{"formula": "NiTeSe(11-20) slab", "sg": "P3m1, No. 156", "case": "9.3 Å film", "xc": "r2SCAN", "vacuum work function [eV]": 4.9}
{"formula": "Na6MnCl8", "sg": "Fm-3m, No. 225", "case": "neutral sodium vacancy, 30-atom cell", "xc": "PBEsol", "net μ_spin per cell [μB]": 9, "maximum spin magnetic moment on a single atom [μB]": 3.861}
{"formula": "RuCoSi2", "case": "thin film exposing the (001) face, about 9 Å thick", "xc": "MS2", "density of states within about 0.2 eV of the Fermi energy [states/eV per atom]": 0.409}
{"formula": "MgI2 (magnesium diiodide)", "case": "tellurium dopant on an iodine site in a sheet, 1 in 24", "xc": "PBEsol", "net μ_spin per cell [μB]": 1, "maximum spin magnetic moment on a single atom [μB]": 0.275}